Simulation summary

Cu<sub>2</sub>Zn<sub>3</sub>(100) surface (Fdd2), 6.5-Å-thick slab / BEEF-vdW (remark: doubtful: it includes the strain energy of another functional's geometry) / surface energy: 0.8 J/m²
CsKSiH<sub>6</sub> (F-43m) / HSE06 / calculated band gap: 3.2 eV
SiGe2 (C2221) / r2SCAN / density: 4.814 g/cm³ / mean distance to the nearest neighbour: 2.428 Å / lattice constant a: 8.270 Å / lattice constant b: 8.294 Å / lattice constant c: 6.975 Å / mean distance from Ge to its 4 nearest neighbours: 2.458 Å
Ta<sub>2</sub>Co<sub>2</sub>Al(100) surface (P4/mbm), 10.2-Å-thick slab / AM05 / work function: 3.8 eV
Mg<sub>3</sub>HfAu<sub>4</sub> (P4/mmm), Ag at the Mg position (site 1 of 2), 1/12 substitution / r²SCAN+rVV10 / substitution energy: 1.0 eV
RbBS3 (P21/c), Ba substituting for Rb, 1 in 8 / vdW-DF2 (remark: doubtful) / calculated widest gap near the Fermi level: 0.703 eV
La2AgGa2 (C2/m), neutral Ga vacancy (9-fold site), 30-atom cell / r2SCAN / largest shift of a host atom: 0.104 Å
V<sub>6</sub>MoAl (Pm-3) / mBEEF / density of states within about 0.4 eV of the Fermi level: 1.033 states/eV per atom
Ni3Ti-type TiPd<sub>3</sub> / v2-sregTM / calculated band gap: 0.0 eV
Ba3Ta2O7 (I4/mmm) / HSE06 / elastic constant C33: 242.2 GPa / elastic constant C44: 52.60 GPa / Poisson's ratio (Hill average): 0.290
Ga<sub>2</sub>Te<sub>3</sub> (I4<sub>1</sub>md), As at the Te position (2-fold site), 1/18 substitution / PBE0 / calculated widest gap near the Fermi level: 1.477 eV / calculated gap between filled and empty levels: 1.477 eV / net spin moment of the cell: 1 μB / largest spin moment on one atom: 0.456 μB; vs experimental value: undoped Ga2Te3 (F-43m): band gap 1.1 eV (298 K)
K3YV2O8 (P-3m1), Cl substituting for O (2-fold site), 12.5% Cl / r2SCAN / calculated widest gap near the Fermi level: 3.035 eV / calculated gap between filled and empty levels: 0.000 eV
Cd2SeTe (I-42d) / HSEsol / calculated band gap: 1.3 eV
HfPt6Ag (P4/mmm) / PBEsol / density of states within about 0.4 eV of the Fermi level: 0.787 states/eV per atom
TaCrGaC (P-3m1), Ge at the C position (next to 6 Cr), 1/8 substitution / HSE06 / spin polarisation near the Fermi level: 21.04 % / net spin moment of the cell: 24.35 μB / largest spin moment on one atom: 3.028 μB
FeSbSe (P2<sub>1</sub>/c) / PBEsol+DMFT / largest lasting moment of a d shell in the paramagnet: 0.081 μB / largest instantaneous moment of a d shell: 1.656 μB